Computed values

HSE06 predicts that Au7AgIn6Sn2 (space group #25) has a density of states within about 0.4 eV of the Fermi energy of 0.276 states/eV per atom.
r²SCAN+SOC gives a neutral Cu-on-Sn antisite in Cu7Sn (space group Fm-3m) (32-atom cell) a density of states within about 0.4 eV of the Fermi energy of 0.281 states/eV per atom.